First-principles data

When the surface reaction SiH3Br_ads → SiH3_ads + Br_ads on tetragonal MoSi2(110) terminated by both Mo and Si atoms is calculated with rev-vdW-DF2 (remark: it probably has a faster way to split), the r(Si···Br) of the scissile bond in the transition structure is 2.99 Å, the ν_imag of the transition state (magnitude, slab frozen) is 47 cm^-1, the transition-state net Bader charge of the adsorbate is -0.58 e and the ZPE correction to Ea,fwd is -0.01 eV.